Calculated properties

We ran DFT (r2SCAN) on the (10-11) facet of hexagonal Mn2Al5 [P6_3/mmc] and found that its surface energy is 1.59 J/m^2.
When the (001) facet of monoclinic ordered Sr0.5Ca0.5NdCo2 [Pm] is calculated with DFT (r2SCAN), the surface energy is 0.41 J/m^2.
When the (100) facet of orthorhombic BiInO3 (bismuth indate) [Pna2_1] is calculated with DFT (r2SCAN), the surface energy is 0.92 J/m^2.
When the (110) facet of cubic VPd6Sb [Fm-3m] is calculated with DFT (r2SCAN), the surface energy is 1.61 J/m^2.
When the (221) surface of FeSe2 [Pa-3] (no spin) is calculated with r2SCAN+rVV10, the surface energy is 1.44 J/m^2.
When the (100) facet of tetragonal AgAs2P [I-42d] is calculated with r2SCAN+rVV10, the surface energy is 0.49 J/m^2.
When the (001) facet of tetragonal Na2MgMn2P2F2 [I4/mmm] is calculated with DFT (r2SCAN) (remark: may be polar), the surface energy is 1.37 J/m^2.
When the (011) facet of monoclinic Mo3MnC2 [Pc] is calculated with DFT (r2SCAN), the surface energy is 2.62 J/m^2.
When the (110) facet of cubic Mn2HfAl [Fm-3m] is calculated with DFT (r2SCAN), the surface energy is 1.70 J/m^2.
When the (112) facet of tetragonal TcMn2Os [P4/mmm] is calculated with DFT (r2SCAN), the surface energy is 2.70 J/m^2.
When the (101) surface of ZnMnGeO4 [Pnma] is calculated with r2SCAN+U, the surface energy is 1.13 J/m^2.
We ran DFT (r2SCAN) on the (101) facet of tetragonal Mn4OsIr2Ga [I4/mmm] and found that its surface energy is 1.98 J/m^2.
When the (001) facet of orthorhombic LiCaAs [Pnma] is calculated with DFT (r2SCAN), the surface energy is 0.88 J/m^2.
When the (021) facet of orthorhombic InSn2As [Pmmn] is calculated with r2SCAN+rVV10, the surface energy is 0.74 J/m^2.
We ran DFT (r2SCAN) on the (2-1-13) facet of rhombohedral CrSn [R3] and found that its surface energy is 0.77 J/m^2.
When the (10-10) facet of hexagonal AlGeSe [P6_3mc] is calculated with r2SCAN+rVV10, the surface energy is 0.85 J/m^2.
When the (112) facet of tetragonal FeNi3 [I4/mmm] is calculated with DFT (r2SCAN), the surface energy is 2.20 J/m^2.
When the (101) facet of orthorhombic SrNiO2 [Cmcm] (spin polarization neglected) is calculated with r2SCAN+U, the surface energy is 1.11 J/m^2.
When the (10-17) facet of rhombohedral Hf2Ti5 [R-3m] is calculated with DFT (r2SCAN), the surface energy is 1.86 J/m^2.
When the (100) facet of cubic Fe3IrO6 [Ia-3] is calculated with DFT (r2SCAN), the surface energy is 1.83 J/m^2.
We ran DFT (r2SCAN) on the (11-26) facet of rhombohedral PdSnF6 [R-3] and found that its surface energy is 0.68 J/m^2.
When the (311) facet of orthorhombic Hf2Ta2HgSi [F222] is calculated with DFT (r2SCAN), the surface energy is 2.05 J/m^2.
When the (111) facet of cubic Ti3NbCo8Al4 [Pm-3m] is calculated with DFT (PBEsol), the surface energy is 2.76 J/m^2.
When the (0001) facet of rhombohedral NaMn3AlO8 [R-3m] is calculated with DFT (r2SCAN), the surface energy is 0.32 J/m^2.